Relaxed structures from a DFT study of a Ga dangling bond (backed by two As and one O) near the interface of Al2O3 on cation-terminated In0.5Ga0.5As(001)

They can include metastable forms and reference structures, such as a clean host or a free molecule. Learned potentials proposed many of the starting structures, and made any amorphous part.

A reaction's end (Al58As48FGa28H3In28O99), relaxed in r2SCAN:
265
Lattice="11.849 0 0 0 11.7451 0 0.4268 0.5867 31.418" pbc="T T T"
In 0.388 0.117 0.076
O 7.977 10.682 0.113
Ga 9.051 3.143 0.158
In 11.412 6.654 0.28
In 6.205 0.248 0.367
Ga 2.518 3.279 0.371
Ga 2.942 9.264 0.845
Ga 8.984 9.314 0.862
As 4.396 4.676 1.439
As 10.261 4.751 1.674
As 7.526 7.494 1.737
As 7.75 1.794 1.787
As 1.591 7.514 1.781
As 1.571 1.641 1.915
As 4.492 10.74 1.934
As 10.573 10.763 1.945
In 5.962 3.258 3.072
Ga 3.117 6.074 3.124
In 11.856 3.266 3.194
Ga 8.886 6.108 3.245
In 5.999 9.036 3.247
Ga 9.092 0.377 3.31
In 0.136 9.101 3.342
Ga 3.048 0.358 3.39
As 1.716 4.669 4.633
As 7.659 10.55 4.645
As 4.48 1.823 4.724
As 7.534 4.653 4.697
As 4.362 7.598 4.676
As 10.316 7.586 4.685
As 10.348 1.851 4.802
As 1.733 10.557 4.8
In 6.056 0.264 6.139
In 0.117 6.146 6.128
Ga 8.981 9.089 6.145
In 0.104 0.316 6.2
Ga 3.067 3.246 6.16
Ga 8.925 3.252 6.211
In 5.997 6.172 6.158
Ga 3.064 9.071 6.214
As 1.717 1.781 7.648
As 4.412 4.705 7.641
As 10.347 4.703 7.63
As 1.68 7.615 7.65
As 7.608 7.643 7.626
As 4.447 10.56 7.636
As 10.336 10.56 7.623
As 7.602 1.744 7.663
Ga 3.073 0.289 9.091
Ga 8.986 0.276 9.105
In 6.007 3.232 9.113
In 11.934 3.224 9.112
Ga 3.051 6.154 9.101
Ga 8.99 6.179 9.08
In 6.02 9.096 9.125
In 11.919 9.093 9.102
As 1.674 10.575 10.546
As 10.353 1.735 10.583
As 4.419 1.757 10.577
As 1.672 4.721 10.571
As 7.63 4.718 10.555
As 4.427 7.591 10.576
As 10.349 7.606 10.585
As 7.629 10.557 10.583
In 6.063 0.325 12.036
Ga 3.038 3.246 11.999
Ga 8.998 3.251 12.011
Ga 3.014 9.062 11.968
Ga 8.973 9.061 12.035
In 11.947 0.271 12.077
In 6.055 6.163 12.079
In 11.948 6.162 12.095
As 4.405 10.524 13.358
As 1.665 1.839 13.487
As 7.643 1.836 13.497
As 4.422 4.673 13.49
As 10.325 10.503 13.504
As 10.367 4.658 13.553
As 7.662 7.607 13.582
As 1.677 7.67 13.554
Ga 3.084 0.29 14.745
Ga 9.003 0.314 14.891
Ga 3.064 6.143 14.931
In 5.996 9.159 14.898
In 5.977 3.214 15.013
In 11.94 3.233 15.11
Ga 9.028 6.087 15.067
In 11.817 9.011 15.073
As 1.623 10.721 16.209
As 4.508 1.486 16.331
As 7.472 10.786 16.306
As 4.509 7.582 16.381
As 10.382 1.595 16.501
As 7.656 4.561 16.529
As 1.779 4.733 16.485
As 10.392 7.455 16.687
Ga 2.915 9.075 17.409
Ga 8.773 9.136 17.495
Ga 3.078 2.93 17.615
In 6.432 6.466 17.789
In 0.442 0.495 18.023
Ga 8.894 2.841 18
O 1.542 8.024 18.154
In 6.098 0.413 18.279
In 0.512 6.208 18.308
O 7.393 8.186 18.387
O 1.633 2.142 18.575
O 7.873 1.513 18.919
O 4.348 3.35 18.932
H 9.661 3.726 19.017
O 2.834 10.044 19.092
O 8.772 10.187 19.12
O 3.378 6.038 19.505
O 4.352 0.718 19.599
Al 1.379 9.009 19.589
O 5.749 10.269 19.674
O 0.746 4.638 19.762
Al 4.594 4.858 19.774
O 6.083 5.853 19.783
Al 7.244 9.32 19.756
O 11.526 9.348 19.832
O 11.703 11.773 19.962
Al 1.173 2.97 20.062
Al 10.224 10.657 20.125
Al 4.066 10.805 20.148
O 11.822 6.972 20.473
Al 4.394 2.268 20.563
Al 8.055 1.487 20.735
O 11.498 2.511 20.823
O 6.305 2.216 20.887
Al 3.122 6.828 20.992
O 2.294 8.339 20.95
O 9.617 0.502 21.112
O 2.621 2.945 21.078
Al 0.49 5.523 21.25
O 7.226 8.226 21.188
Al 11.041 8.353 21.335
O 4.781 4.04 21.36
Al 6.226 6.732 21.352
O 9.625 9.553 21.408
O 8.604 3.108 21.492
Al 11.469 0.856 21.639
O 3.235 10.631 21.813
Al 10.332 3.29 21.949
Al 6.744 3.705 21.89
O 7.38 11.938 21.897
O 2.156 5.672 21.994
O 4.578 6.942 21.981
O 4.328 1.232 22.167
O 10.996 4.915 22.238
O 6.961 5.451 22.342
O 1.292 0.931 22.402
Al 3.097 4.084 22.427
O 9.933 7.399 22.471
Al 8.529 8.56 22.483
O 0.37 9.062 22.523
Al 2.189 9.261 22.475
Al 6.018 1.115 22.571
Al 9.013 11.5 22.797
Al 2.918 12.122 22.829
O 10.898 11.45 23.036
O 11.056 2.317 23.253
O 6.554 2.719 23.342
Al 10.315 6.036 23.494
O 1.643 3.747 23.615
O 2.901 8.098 23.639
O 4.187 4.749 23.686
O 8.58 9.969 23.659
Al 1.081 2.06 23.81
Al 3.825 6.557 23.791
O 7.635 7.683 23.816
Al 11.834 10.227 23.823
O 8.868 1.181 23.93
Al 7.316 5.982 24.028
O 1.817 10.33 24.08
O 8.981 5.169 24.229
O 6.191 0.473 24.322
O 2.833 1.28 24.385
O 11.789 6.354 24.45
Al 7.359 1.784 24.577
Al 1.216 5.097 24.747
O 5.298 6.802 24.725
Al 10.354 1.671 24.895
Al 8.203 8.932 25.077
Al 2.419 8.976 25.105
Al 5.065 4.666 25.226
O 6.827 4.793 25.246
O 11.049 9.551 25.242
O 12.14 1.471 25.266
O 2.665 5.928 25.263
O 6.367 9.535 25.335
O 9.499 7.548 25.541
Al 8.562 4.134 25.709
Al 11.427 7.766 25.71
O 10.26 3.358 25.768
Al 6.101 11.22 25.766
Al 3.699 1.455 25.925
Al 5.404 8.165 25.862
O 4.666 3.016 25.975
O 7.844 2.515 26.053
O 1.267 8.306 26.23
O 3.745 8.752 26.223
O 9.772 12.232 26.235
O 1.073 4.288 26.335
O 4.612 11.785 26.523
O 8.605 9.685 26.674
Al 10.303 10.512 26.696
Al 0.795 1.068 26.887
O 4.569 5.368 26.898
Al 2.66 5.088 27.038
Al 11.428 3.658 27.088
Al 9.399 6.64 27.051
O 11.163 6.566 27.055
O 6.561 7.512 27.081
O 12.119 11.192 27.082
O 7.006 11.974 27.114
O 2.454 1.511 27.218
Al 8.472 1.251 27.329
O 8.752 5.027 27.258
Al 2.607 8.096 27.612
Al 4.946 3.683 27.687
O 11.527 2.064 27.862
O 1.938 6.431 28
Al 7.618 8.85 27.999
Al 5.614 6.36 28.135
O 3.227 3.771 28.214
O 10.817 9.452 28.205
Al 5.504 11.832 28.293
O 5.32 2.079 28.415
O 8.86 7.469 28.441
O 4.163 7.559 28.428
O 5.96 9.788 28.352
O 8.795 2.635 28.527
O 6.305 4.654 28.48
Al 12.118 6.2 28.461
Al 12.201 10.421 28.637
Al 8.047 4.21 28.747
O 11.719 4.496 28.686
O 1.979 9.564 28.692
O 9.251 12.017 28.756
Al 3.086 2.032 28.984
O 3.801 11.975 29.132
Al 10.528 1.413 29.22
H 5.817 2.225 29.255
Al 9.974 8.474 29.448
Al 5.178 8.609 29.412
O 8.38 9.484 29.506
O 6.216 7.19 29.724
O 11.433 7.194 29.679
Al 3.042 10.558 29.741
O 11.685 11.745 29.746
Al 8.139 11.156 29.799
O 6.555 11.919 29.792
O 1.529 2.1 29.885
Al 0.526 3.533 30.049
O 8.393 4.802 30.43
O 3.859 2.747 30.589
O 10.807 2.678 30.586
O 4.189 9.45 30.56
H 4.832 2.845 30.697
F 6.353 2.74 30.753
O 1.43 4.637 31.062
O 10.439 8.843 31.162
O 2.163 10.868 31.227
In 6.975 6.229 31.397

A reaction's end (Al58As48FGa28H3In28O99), relaxed in r2SCAN:
265
Lattice="11.849 0 0 0 11.7451 0 0.4268 0.5867 31.418" pbc="T T T"
In 0.485 0.139 0.052
Ga 9.058 3.109 0.127
In 6.585 5.615 0.057
O 7.87 10.588 0.126
Ga 2.587 3.59 0.215
In 11.419 6.546 0.285
In 6.108 0.057 0.437
Ga 2.902 9.158 0.848
Ga 8.991 9.284 0.842
As 4.475 4.66 1.591
As 7.644 1.767 1.679
As 10.228 4.687 1.692
As 1.711 1.732 1.785
As 1.558 7.437 1.818
As 7.553 7.48 1.764
As 10.576 10.776 1.882
As 4.413 10.625 2.002
In 0.044 3.189 3.134
Ga 9.04 0.337 3.233
In 5.979 3.2 3.164
Ga 3.116 6.05 3.19
Ga 8.886 6.07 3.267
In 5.994 8.968 3.286
In 0.099 9.095 3.311
Ga 2.996 0.374 3.367
As 1.691 4.62 4.642
As 7.645 10.526 4.635
As 10.312 1.82 4.733
As 7.543 4.628 4.734
As 4.343 7.575 4.729
As 10.312 7.566 4.686
As 4.459 1.764 4.753
As 1.698 10.547 4.778
In 0.11 6.12 6.128
Ga 8.971 9.066 6.142
In 6.05 0.223 6.157
In 11.904 0.294 6.17
Ga 3.045 3.211 6.172
Ga 8.944 3.22 6.211
In 5.98 6.134 6.19
Ga 3.037 9.076 6.22
As 1.68 1.745 7.64
As 10.345 4.681 7.636
As 1.665 7.599 7.649
As 7.596 7.624 7.63
As 10.317 10.539 7.624
As 7.603 1.72 7.659
As 4.39 4.667 7.657
As 4.429 10.538 7.652
Ga 3.048 0.272 9.093
Ga 8.974 0.255 9.111
In 6.004 3.204 9.116
In 11.926 3.203 9.12
Ga 3.037 6.138 9.104
Ga 8.981 6.158 9.081
In 6.006 9.071 9.134
In 11.905 9.074 9.102
As 4.402 1.739 10.576
As 10.34 1.717 10.589
As 1.66 4.706 10.575
As 7.619 4.7 10.557
As 4.413 7.571 10.584
As 10.335 7.589 10.588
As 7.613 10.54 10.587
As 1.658 10.556 10.55
In 6.047 0.31 12.04
Ga 3.03 3.235 12.002
Ga 8.988 3.237 12.016
Ga 3.002 9.048 11.974
Ga 8.96 9.046 12.039
In 11.936 0.257 12.083
In 6.046 6.146 12.084
In 11.936 6.149 12.1
As 4.391 10.512 13.363
As 1.654 1.829 13.489
As 7.629 1.824 13.499
As 4.412 4.659 13.495
As 10.312 10.491 13.507
As 10.355 4.646 13.558
As 7.65 7.596 13.585
As 1.665 7.658 13.558
Ga 3.073 0.284 14.75
Ga 8.993 0.305 14.895
Ga 3.055 6.135 14.935
In 5.988 9.152 14.902
In 5.969 3.205 15.02
In 11.933 3.225 15.117
Ga 9.017 6.077 15.071
In 11.808 9.005 15.077
As 1.609 10.72 16.212
As 4.497 1.48 16.337
As 7.46 10.784 16.31
As 4.5 7.576 16.384
As 10.372 1.588 16.507
As 7.645 4.556 16.535
As 1.772 4.727 16.489
As 10.378 7.452 16.689
Ga 2.908 9.076 17.408
Ga 8.765 9.138 17.501
Ga 3.076 2.929 17.626
In 6.426 6.468 17.794
In 0.436 0.498 18.033
Ga 8.885 2.838 18.006
O 1.533 8.025 18.149
In 6.09 0.416 18.287
In 0.498 6.211 18.302
O 7.386 8.189 18.393
O 1.627 2.144 18.583
O 7.861 1.515 18.93
O 4.348 3.352 18.938
H 9.655 3.724 19.021
O 2.826 10.049 19.088
O 8.763 10.194 19.124
O 3.384 6.043 19.503
O 4.345 0.725 19.606
Al 1.366 9.013 19.582
O 5.741 10.276 19.674
O 0.741 4.647 19.759
Al 4.596 4.86 19.779
O 6.085 5.856 19.788
Al 7.237 9.327 19.76
O 11.514 9.361 19.825
O 11.694 11.785 19.973
Al 1.17 2.979 20.067
Al 10.214 10.673 20.13
Al 4.055 10.812 20.148
O 11.81 6.983 20.467
Al 4.391 2.271 20.577
Al 8.04 1.497 20.749
O 11.492 2.525 20.824
O 6.297 2.224 20.899
O 2.285 8.344 20.941
Al 3.12 6.837 20.986
O 9.606 0.516 21.119
O 2.62 2.956 21.083
Al 0.483 5.536 21.243
O 7.223 8.238 21.195
Al 11.031 8.366 21.33
O 4.778 4.048 21.368
Al 6.225 6.74 21.353
O 9.62 9.57 21.414
O 8.595 3.119 21.503
Al 11.462 0.874 21.65
O 3.226 10.64 21.807
Al 6.736 3.712 21.905
O 7.371 11.946 21.916
Al 10.325 3.302 21.952
O 2.148 5.685 21.985
O 4.576 6.962 21.975
O 4.323 1.23 22.182
O 10.992 4.928 22.236
O 1.287 0.944 22.407
Al 3.093 4.103 22.429
O 6.955 5.464 22.351
O 9.925 7.414 22.465
Al 8.524 8.579 22.492
O 0.364 9.077 22.516
Al 2.182 9.271 22.461
Al 6.008 1.113 22.603
Al 9.007 11.515 22.806
Al 2.908 12.121 22.846
O 10.891 11.466 23.042
O 11.051 2.327 23.253
O 6.545 2.721 23.357
Al 10.311 6.052 23.485
O 1.641 3.764 23.613
O 2.897 8.116 23.628
O 4.182 4.789 23.68
O 8.582 9.986 23.67
Al 1.088 2.072 23.819
Al 3.839 6.591 23.788
O 7.637 7.708 23.829
Al 11.834 10.243 23.815
O 8.863 1.192 23.943
Al 7.313 6.008 24.034
O 1.818 10.353 24.065
O 8.982 5.192 24.231
O 6.192 0.475 24.364
O 2.825 1.294 24.395
O 11.785 6.383 24.436
Al 7.354 1.791 24.595
Al 1.207 5.123 24.727
O 5.307 6.839 24.725
Al 10.349 1.681 24.898
Al 2.429 9.003 25.089
Al 8.206 8.957 25.094
Al 5.067 4.673 25.216
O 6.828 4.809 25.239
O 11.062 9.567 25.241
O 12.131 1.486 25.27
O 2.653 5.958 25.26
O 6.388 9.558 25.395
O 9.502 7.573 25.551
Al 8.559 4.148 25.7
Al 11.431 7.786 25.703
O 10.254 3.364 25.765
Al 6.086 11.239 25.836
Al 3.704 1.487 25.94
O 4.63 3.063 25.933
Al 5.425 8.177 25.893
O 7.842 2.533 26.064
O 1.284 8.316 26.218
O 3.759 8.791 26.201
O 9.769 0.5 26.256
O 1.05 4.327 26.317
O 4.582 11.797 26.543
O 8.634 9.706 26.692
Al 10.322 10.523 26.704
Al 0.796 1.077 26.886
O 4.571 5.39 26.879
Al 2.651 5.117 26.996
O 11.174 6.587 27.048
Al 11.427 3.658 27.077
Al 9.406 6.653 27.052
O 6.614 7.483 27.079
O 12.124 11.2 27.078
O 2.437 1.54 27.205
O 8.762 5.039 27.25
O 6.965 12.043 27.183
Al 8.471 1.27 27.35
Al 2.623 8.131 27.582
Al 4.897 3.686 27.696
O 11.536 2.071 27.875
O 1.962 6.453 28.04
Al 7.683 8.85 28.023
Al 5.648 6.331 28.088
O 3.157 3.873 28.217
O 10.857 9.443 28.209
Al 5.437 12.139 28.336
O 4.975 2.106 28.367
O 6.309 4.627 28.44
Al 12.117 6.197 28.447
O 4.2 7.59 28.361
O 8.802 2.646 28.529
O 8.885 7.455 28.471
O 6.117 9.692 28.459
Al 12.233 10.425 28.631
Al 8.039 4.208 28.712
O 11.713 4.497 28.67
O 1.999 9.556 28.678
O 9.238 12.022 28.79
Al 3.168 2.06 28.908
Al 10.545 1.386 29.223
O 3.769 11.955 29.204
Al 5.214 8.574 29.423
Al 10.024 8.469 29.466
O 8.475 9.494 29.523
H 2.961 6.006 29.639
O 11.459 7.18 29.682
O 11.731 11.756 29.739
O 6.078 7.04 29.806
Al 3.056 10.514 29.762
Al 8.081 11.148 29.782
O 6.539 12.039 29.812
O 1.629 2.138 29.881
Al 0.531 3.505 30.014
H 4.34 6.259 30.346
O 8.331 4.735 30.435
O 3.453 5.885 30.477
O 10.82 2.651 30.571
F 3.971 2.944 30.584
O 4.189 9.383 30.571
O 1.291 4.644 31.095
O 10.464 8.784 31.195
O 2.142 10.784 31.24

A reaction's end (Al58As48FGa28H3In28O99), relaxed in r2SCAN:
265
Lattice="11.849 0 0 0 11.7451 0 0.4268 0.5867 31.418" pbc="T T T"
In 0.421 0.065 0.04
Ga 9.154 3.173 0.108
O 7.902 10.625 0.125
In 11.592 6.824 0.199
In 6.135 0.119 0.412
Ga 2.676 3.103 0.473
Ga 9.006 9.304 0.827
Ga 2.911 9.181 0.885
As 4.402 4.674 1.464
As 7.681 1.835 1.646
As 10.389 4.804 1.568
As 7.571 7.462 1.707
As 1.59 1.534 1.94
As 10.556 10.783 1.928
As 1.537 7.585 2.001
As 4.458 10.655 1.987
In 5.967 3.269 3.085
In 11.878 3.26 3.135
Ga 9.019 0.386 3.23
Ga 3.094 6.065 3.168
Ga 8.961 6.077 3.187
In 6.031 8.97 3.249
Ga 3.062 0.312 3.449
In 0.082 9.197 3.453
As 1.71 4.63 4.644
As 7.651 10.541 4.626
As 4.497 1.813 4.732
As 10.319 1.851 4.725
As 7.577 4.655 4.666
As 4.376 7.574 4.698
As 10.299 7.579 4.7
As 1.733 10.583 4.888
In 6.063 0.246 6.145
In 0.116 6.135 6.123
Ga 8.966 9.082 6.149
In 11.912 0.359 6.207
Ga 3.071 3.227 6.173
Ga 8.939 3.243 6.188
In 6.025 6.149 6.156
Ga 3.073 9.052 6.24
As 4.425 4.691 7.638
As 10.347 4.694 7.625
As 7.602 7.638 7.636
As 4.452 10.553 7.648
As 10.328 10.559 7.618
As 7.616 1.737 7.651
As 1.704 1.788 7.662
As 1.68 7.593 7.655
Ga 3.064 0.281 9.093
Ga 8.986 0.271 9.108
In 6.017 3.217 9.111
In 11.931 3.234 9.129
Ga 3.061 6.14 9.103
Ga 8.993 6.171 9.079
In 6.018 9.088 9.141
In 11.919 9.089 9.094
As 1.671 10.566 10.547
As 10.353 1.73 10.587
As 4.418 1.75 10.573
As 1.678 4.721 10.58
As 7.632 4.711 10.555
As 4.426 7.582 10.583
As 10.351 7.602 10.582
As 7.63 10.553 10.588
In 6.06 0.32 12.04
Ga 3.041 3.239 12.002
Ga 8.998 3.246 12.015
Ga 3.012 9.055 11.973
Ga 8.975 9.055 12.037
In 11.946 0.265 12.08
In 6.057 6.154 12.082
In 11.949 6.163 12.1
As 4.404 10.518 13.36
As 1.665 1.833 13.488
As 7.641 1.832 13.499
As 4.423 4.665 13.493
As 10.325 10.497 13.507
As 10.368 4.654 13.554
As 7.663 7.602 13.582
As 1.676 7.667 13.561
Ga 3.083 0.285 14.748
Ga 9.002 0.309 14.894
Ga 3.064 6.137 14.935
In 5.997 9.155 14.9
In 5.978 3.209 15.019
In 11.941 3.228 15.114
Ga 9.028 6.082 15.07
In 11.816 9.008 15.08
As 1.621 10.719 16.212
As 4.508 1.479 16.334
As 7.472 10.783 16.308
As 4.509 7.577 16.381
As 10.382 1.59 16.503
As 7.657 4.557 16.532
As 1.781 4.727 16.489
As 10.39 7.45 16.69
Ga 2.915 9.072 17.409
Ga 8.773 9.133 17.498
Ga 3.081 2.922 17.622
In 6.431 6.463 17.792
In 0.441 0.492 18.03
Ga 8.895 2.835 18.006
O 1.541 8.021 18.15
In 6.098 0.41 18.286
In 0.514 6.203 18.311
O 7.391 8.184 18.386
O 1.634 2.137 18.579
O 7.874 1.506 18.923
O 4.354 3.343 18.932
H 9.664 3.721 19.021
O 2.834 10.041 19.09
O 8.771 10.184 19.123
O 3.384 6.031 19.501
O 4.35 0.716 19.598
Al 1.376 9.006 19.585
O 5.749 10.268 19.673
O 0.751 4.633 19.762
Al 4.6 4.851 19.776
O 6.087 5.848 19.782
Al 7.244 9.317 19.758
O 11.523 9.345 19.829
O 11.702 11.769 19.967
Al 1.177 2.965 20.068
Al 10.222 10.656 20.13
Al 4.064 10.803 20.149
O 11.82 6.966 20.47
Al 4.4 2.26 20.571
Al 8.052 1.482 20.743
O 11.5 2.507 20.823
O 6.306 2.207 20.89
O 2.293 8.334 20.944
Al 3.126 6.826 20.986
O 9.616 0.499 21.115
O 2.628 2.94 21.081
Al 0.493 5.52 21.249
O 7.228 8.222 21.188
Al 11.038 8.348 21.334
O 4.788 4.033 21.36
Al 6.23 6.726 21.352
O 9.625 9.549 21.411
O 8.604 3.102 21.496
Al 11.469 0.856 21.646
O 3.231 10.629 21.807
Al 10.332 3.285 21.949
Al 6.741 3.695 21.898
O 7.381 11.93 21.906
O 2.159 5.673 21.989
O 4.581 6.944 21.975
O 4.334 1.216 22.172
O 10.995 4.91 22.231
O 6.964 5.444 22.342
O 1.291 0.929 22.404
Al 3.1 4.083 22.431
O 9.929 7.395 22.468
Al 8.527 8.557 22.487
O 0.371 9.058 22.519
Al 2.189 9.26 22.466
Al 6.02 1.098 22.592
Al 9.011 11.498 22.804
Al 2.916 12.116 22.838
O 10.895 11.447 23.037
O 11.053 2.314 23.255
O 6.558 2.704 23.349
Al 10.315 6.028 23.485
O 1.64 3.749 23.606
O 2.912 8.106 23.63
O 4.19 4.759 23.677
O 8.573 9.966 23.662
Al 1.093 2.058 23.818
Al 3.824 6.558 23.784
O 7.627 7.681 23.817
Al 11.836 10.224 23.818
O 8.869 1.177 23.942
Al 7.317 5.977 24.027
O 1.82 10.335 24.071
O 8.985 5.165 24.23
O 6.203 0.456 24.346
O 2.831 1.289 24.384
O 11.787 6.355 24.439
Al 7.358 1.776 24.592
Al 1.22 5.102 24.735
O 5.294 6.791 24.729
Al 10.354 1.671 24.9
Al 8.191 8.935 25.083
Al 2.426 8.981 25.093
Al 5.055 4.687 25.236
O 6.827 4.792 25.245
O 11.038 9.549 25.23
O 12.134 1.468 25.267
O 2.666 5.935 25.254
O 6.364 9.524 25.364
O 9.486 7.555 25.542
Al 8.56 4.13 25.705
Al 11.416 7.763 25.699
O 10.261 3.352 25.783
Al 6.086 11.21 25.807
Al 3.716 1.469 25.93
O 4.622 3.061 25.943
Al 5.406 8.145 25.874
O 7.843 2.513 26.068
O 1.259 8.314 26.204
O 3.743 8.732 26.226
O 1.076 4.286 26.315
O 9.769 12.232 26.252
O 4.579 11.758 26.501
O 8.594 9.691 26.682
Al 10.298 10.502 26.687
Al 0.799 1.055 26.881
O 4.551 5.369 26.92
Al 2.649 5.082 27.042
O 11.145 6.541 27.034
Al 9.381 6.639 27.044
Al 11.45 3.655 27.086
O 6.542 7.475 27.095
O 12.116 11.182 27.07
O 2.447 1.502 27.193
O 6.968 12.008 27.158
Al 8.466 1.244 27.341
O 8.745 5.021 27.255
Al 2.591 8.101 27.578
Al 4.895 3.642 27.719
O 11.565 2.068 27.884
O 1.905 6.448 27.964
Al 7.617 8.838 28.019
Al 5.603 6.317 28.142
O 10.822 9.43 28.176
O 4.983 2.031 28.337
O 3.166 3.822 28.277
Al 5.447 12.038 28.319
Al 12.089 6.204 28.449
O 8.842 7.463 28.438
O 6.032 9.713 28.436
O 8.843 2.629 28.535
O 6.296 4.597 28.477
O 4.116 7.545 28.476
Al 12.195 10.409 28.622
Al 8.04 4.187 28.716
O 11.802 4.48 28.696
O 1.954 9.518 28.694
O 9.233 12.01 28.775
Al 3.199 1.945 28.891
Al 10.517 1.414 29.208
O 3.777 11.866 29.168
Al 9.981 8.467 29.435
Al 5.19 8.565 29.448
O 8.416 9.48 29.522
O 6.18 7.107 29.745
O 11.343 7.151 29.668
O 11.682 11.738 29.725
Al 3.032 10.46 29.771
Al 8.093 11.147 29.788
O 6.549 12.022 29.805
O 1.687 2.001 29.892
H 2.752 6.944 29.893
Al 0.665 3.43 29.974
O 8.356 4.733 30.422
O 10.898 2.657 30.566
O 4.18 9.37 30.615
F 4.093 2.676 30.682
O 2.289 6.803 30.736
H 2.09 5.802 30.784
O 1.616 4.43 31.066
O 10.53 8.927 31.114
O 2.123 10.753 31.248
In 6.99 6.197 31.404
